Computed values

Co2Ge2Ni (space group P3m1, no. 156) by GGA-PBEsol => D(E) averaged from about 0.2 eV below to about 0.2 eV above EF 0.830 states/eV per atom